Simulation summary

Formula; Space group; System; Functional; Magnetic moment [μB per atom]; experiment
Li2PbMnCl6 (lithium lead manganese chloride); R-3; -; r2SCAN+rVV10; 0.5; -
intermetallic FeNi6(10-11) slab; R-3; film 4.1 angstroms in thickness; r2SCAN; 1.1; -
intermetallic Fe3Al; P63/mmc; -; r2SCAN; 1.8; Fe3Al (Fm-3m): saturation moment per atom 1.3 μB
HoOH; F-43m; -; PBEsol; 1.3; -
BaAg2VSe4 (barium silver vanadium selenide); I222; -; AM05; 0.1; -
intermetallic MgLa3Ce3Sn; P-4m2; -; PBEsol+SOC; 0.3; -
NiGeO3; R-3; (0001) surface, 13.6 Å film; r2SCAN; 0.4; -
TaTi2O6 (tantalum titanium oxide); P42/mnm; (001) facet, film 8.9 angstroms in thickness; HSEsol; 0.1; -